Q: What does DFT-HSE06 give for monoclinic Cr2Nb2Ti3 (space group No. 12)?
A: The DOS near E_F (about ±0.4 eV) is 0.826 states/eV per atom.

Task: estimate the DFT-r2SCAN result for a Pb substitutional on Ir in tetragonal Ir2LaB2N (space group No. 139) (1 in 10).
Answer: DOS near E_F (about ±0.4 eV) 0.293 states/eV per atom

Q: What does DFT-PBEsol give for a C substitutional on N in cubic PtFe3N (space group No. 221) (12.5% C)?
A: The DOS near E_F (about ±0.4 eV) is 0.873 states/eV per atom, the spin polarization P close to the Fermi level is -51.40 %, the cell spin magnetic moment is 63.55 Bohr magnetons and the largest single-site spin moment (m_max) is 2.315 Bohr magnetons.

Q: What does DFT-PBEsol give for a Ni substitutional on Si in cubic Fe3Si (space group No. 225) (1 in 8)?
A: The DOS near E_F (about ±0.4 eV) is 1.043 states/eV per atom, the spin polarization P close to the Fermi level is 11.84 %, the cell spin magnetic moment is 39.39 Bohr magnetons and the largest single-site spin moment (m_max) is 2.442 Bohr magnetons.

Task: estimate the DFT-PBEsol result for a neutral Sn monovacancy in tetragonal Sn2V5Ti (space group No. 115) (32-atom cell).
Answer: DOS near E_F (about ±0.4 eV) 1.187 states/eV per atom

Task: estimate the vdW-DF3-opt2 result for a neutral In monovacancy (12-fold site) in trigonal In5NiY3 (space group No. 157) (27-atom cell).
Answer: DOS near E_F (about ±0.4 eV) 0.481 states/eV per atom

Q: What does DFT-r2SCAN give for a La substitutional on vanadium (site 3 of 3) in monoclinic V5S8 (space group No. 12) (1 in 10)?
A: The DOS near E_F (about ±0.4 eV) is 0.373 states/eV per atom, the spin polarization P close to the Fermi level is 98.09 %, the cell spin magnetic moment is 16 Bohr magnetons and the largest single-site spin moment (m_max) is 1.955 Bohr magnetons.

Q: What does DFT-PBEsol give for Ba substituting for Sr (site 3 of 3) in Sr3CaFe4O12 (space group Amm2) (1 in 6)?
A: The DOS near E_F (about ±0.4 eV) is 0.256 states/eV per atom, the spin polarization P close to the Fermi level is -32.51 %, the cell spin magnetic moment is 26.39 Bohr magnetons and the largest single-site spin moment (m_max) is 2.603 Bohr magnetons.